DFT results

Calculations on a free-standing (100) slab of antipolar orthorhombic (Pbca) HfO2 with 6 cation layers (indexed on a 10.0 × 5.2 × 5.0 Å cell, at -3% biaxial strain, bare) with one-shot HSE06 on r2SCAN+rVV10 orbitals and geometries (remark: this method missed its lab check; it may have no barrier to the lower form; only metastable; the k-mesh can miss a band edge) yield an ionization energy (IE) from the bulk VBM to the mean vacuum level of the two faces of 9.02 eV.
Calculations on a free-standing (100) film of 6 cation layers cut from polar orthorhombic (Pca21) ZrO2 (polar axis c, 1×2 cell, bare, doped with 1 Ge for Zr per 51 Å² cell, dopants in the middle layers) with r2SCAN+rVV10 (remark: not checked against measurements; includes the doped film's leaving its phase; the k-mesh can miss a band edge) yield a two-surface average ionization energy (IE) of 7.62 eV, a χ (mean of both faces) of 3.68 eV and a calculated energy gap (counting any surface states) of 3.94 eV.
Calculations on an unsupported (-201) thin film of β-phase (C2/m) Ga2O3 with a thickness of 6 cation layers (indexed on a 12.2 × 3.0 × 5.8 Å cell, 2×1 cell, with 2 H2O taken up on each face per 45 Å² cell) with r2SCAN+rVV10 (remark: the same calculation in HSE06 missed its lab check; sensitive to the arrangement of H; the k-mesh can miss a band edge) yield an ionization energy (IE) from the bulk VBM to the mean vacuum level of the two faces of 8.00 eV.
With HSE06 on r2SCAN+rVV10 geometries, we obtain for a vacuum-separated Hf0.5Zr0.5O2 (001) slab containing 6 cation layers and constructed from the monoclinic structure (space group P21/c) (Hf and Zr in alternate planes, at +1.5% biaxial strain, bare) (remark: this method missed its lab check; the k-mesh can miss a band edge) a depth of the bulk valence band maximum below the higher of the two surface vacuum levels of 8.32 eV and an E_vac − E_VBM(bulk) on the side with the lower vacuum level of 8.24 eV.